{"formula": "MgZnSe2", "sg": "P-4m2", "case": "Na on Mg's site, an ordered alloy", "xc": "DD-RSH-CAM", "closest sodium–selenium distance, charge state +2 [Å]": 2.71, "off-centre displacement of the Na atom at charge +2 [Å]": 1.91, "closest sodium–selenium distance, charge state +1 [Å]": 2.70, "off-centre displacement of the Na atom at charge +1 [Å]": 1.92}